Simulation summary

With RPBE + transition-state theory with r²SCAN vibrations, we obtain for intermetallic AuAl [P21/m] (0.2 at.% Al-rich, unit cell with β = 92°) (remark: the same calculation in r2SCAN missed its lab check on diffusion in compounds; a lower path may exist) an Arrhenius activation energy of the b-axis net-transport diffusion coefficient (not the tracer one) of Al at 300 °C of 1.01 eV, a log₁₀ of the b-axis Al diffusivity for net mass transport (not the tracer diffusivity) in cm²/s at 100 °C of -17.2, a log₁₀ of the b-axis Al diffusivity for net mass transport (not the tracer diffusivity) in cm²/s at 300 °C of -13.6 and a log₁₀ of the b-axis Al diffusivity for net mass transport (not the tracer diffusivity) in cm²/s at 400 °C of -11.9.